Computed values

Formula  Case  Method  Remark  Activation energy from the adsorbed state [eV]  Effective barrier (largest energy rise from an earlier to a later state along the pathway, including desorption) [eV]
amorphous SiO₂ with 1.4 × 10¹⁴ free OH groups/cm²  etch step (*O)3Si(OH) + HCl(g) → (*O)3SiCl + H2O(g) (HCl replacing OH), Si center with Si-O distances of 1.62, 1.64, 1.64 and 1.66 Å before reaction, 1.62 Å bond cleaved, 1.45 nm² simulation cell  RPBE//r²SCAN+rVV10  r2SCAN+rVV10 missed its lab check on barriers; one patch of a glass that a learned potential made; one site of one small amorphous model; other bonds change too; the surface is metastable, as it has a lower form  1.06  1.20